Simulation summary

Formula	Symmetry	Theory	Result
ordered IrGa0.5Al0.5	P4/mmm	MACE-MPA-0 (machine-learned potential)	shear modulus (Hill average) 80.34 GPa; Young's modulus (Hill average) 218.1 GPa; elastic constant C11 325.5 GPa; elastic constant C12 221.1 GPa; elastic constant C13 217.7 GPa; elastic constant C33 329.1 GPa
Cu2GeCl6	R-3	DFT-LDA	shear modulus (Hill average) 15.23 GPa; Young's modulus (Hill average) 39.51 GPa; elastic constant C11 78.25 GPa; elastic constant C12 38.92 GPa; elastic constant C13 11.97 GPa